low-density non-crystalline InGaZnO4 (mass density 4.75 g/cm³), O atom (bonded to 2 In and 1 Ga at 1.81 to 2.10 Å), defect-free quenched configuration #6 | r2SCAN with semicore states (remark: such values missed their lab check; a learned potential made the glass) | quadrupole coupling C_Q of ¹⁷O 4.39 MHz
aqueous Ge-H bond breaking on germanium (Ge(GeH3)3-H cluster) with HF as the etching species, direct mechanism with no adduct intermediate, 3 additional explicit waters, etchant concentration 1 mol/L | PBE0-D3(BJ)/SMD//B3LYP-D4 (remark: this method missed its lab check; the change with temperature is unreliable; ωB97M-V's barriers for Ge and SiGe are far above those from measured etch rates) | log10 of the Eyring rate per bond in s⁻¹ (80 °C, 1 mol/L of etchant) -9.8
solid Sn(C10H22Se2)Cl4 (C10H22Se2 has SMILES CCCC[Se]CC[Se]CCCC), molecular crystal, space group C2/c, Z = 2 in the primitive cell | rev-vdW-DF2 (remark: this method missed its lab check on differences between like compounds; melting and decomposition are ignored; this method overstates metal-organics' vapor pressures, on average over tenfold; this functional's sublimation energies depend on the pseudopotentials) | log10 of the vapor pressure in Pa (25 °C) -13.2 | log10 of the vapor pressure in Pa (250 °C) 0.4 | log10 of the vapor pressure in Pa (300 °C) 1.9 | log10 of the vapor pressure in Pa (350 °C) 3.2 | sublimation temperature at a vapor pressure of 1 Torr 581 K
an extra Ba atom in fluorosilicate glass (SiOF) with 7% F, charge +2, mean over cells | DD-PBE0 on r2SCAN geometries (remark: not checked against measurements; the glass is a bond-switching model) | barrier to migrate 10 Å from its lowest site 1.28 eV
the gas-phase dissociative ionization e⁻ + GeH2Ph → GeH2 + Ph⁺ + 2 e⁻ | ωB97M-V//ωB97X-D3(BJ) (remark: not checked against measurements) | thermochemical threshold energy at 0 K 10.66 eV
Ru(0001) (clean), band of the Mo-O stretch of O bonded to Mo and Ru (one mode per cell) at the reacting site after the step MoOCl4 → MoOCl3* + Cl*, computational cell 1.0 nm² in area | rev-vdW-DF2 (remark: the product may have lower forms) | mean length of the stretching bonds 1.789 Å
alpha-quartz SiO2 in P3_221, #154, F-Al pair (F_O–Al_Si), charge -1, spin 1/2, about C1 symmetry, nucleus: O with 1 Si at 1.57 Å and 1 Al at 1.72 Å, 3.76 Å from the atom with the most spin | r2SCAN on HSE06 geometries (remark: this charge is never the stable one) | quadrupole coupling eQVzz/h of ¹⁷O -3.60 MHz | net spin on the atom (in its Voronoi cell) 0.014 electrons
the aqueous equilibrium [WO2Cl(OH)(H2O)2] ⇌ [WO2Cl(OH)2(H2O)]⁻ + H⁺ | ωB97M-V/C-PCM//B3LYP-D4 with no outer waters and a literature proton hydration energy (remark: the same calculation in ωB97M-V/SMD missed its lab check) | pKa at 25 °C -3.6
addition MoO2Cl2(g) + CH3OH(g) → MoO(CH3O)(OH)Cl2(g) | CCSD(T)//ωB97X-D3(BJ) (remark: not checked against measurements; its basis overbinds saddles with such heavy atoms, so the barrier is probably too low) | activation enthalpy at 298 K (from separated reactants, singlet path) 70.3 kJ/mol
isolated As⁰–Se⁰ atom pair, lowest electronic state found, positive when Se carries the partial positive charge | scalar-relativistic r2SCAN | dipole moment (0.6 Å apart) 0.48 D | dipole moment (0.7 Å apart) 0.70 D | dipole moment (0.8 Å apart) 0.78 D | dipole moment (0.9 Å apart) 0.85 D | dipole moment (1 Å apart) 0.90 D | dipole moment (1.1 Å apart) 0.92 D
ScNiP in Pnma, #62, r2SCAN-optimized geometry with lattice parameters b < a < c | PBEsol + Boltzmann transport with a constant mean free path (remark: not checked against measurements; its Fermi surface is small, so slight doping could change this greatly) | transverse orbital magnetoresistance Δρ/ρ (averaged over three axes, with field times mean free path at 100 T nm) 5.6 % | transverse orbital magnetoresistance Δρ/ρ (averaged over three axes, with field times mean free path at 1000 T nm) 180 % | longitudinal orbital magnetoresistance Δρ/ρ (averaged over three axes, with field times mean free path at 100 T nm) 1.2 % | longitudinal orbital magnetoresistance Δρ/ρ (averaged over three axes, with field times mean free path at 1000 T nm) 18 %
gaseous MoCl2(PMe3)2, name: dichlorobis(trimethylphosphine)molybdenum | B2GP-PLYP-D3(BJ)//ωB97X-D3(BJ) (remark: not checked against measurements; a ground state's spin is unsure) | vertical ionization energy 6.62 eV | adiabatic ionization energy 5.83 eV | vertical electron affinity 0.44 eV | adiabatic electron affinity 0.94 eV | anion vertical detachment energy 1.25 eV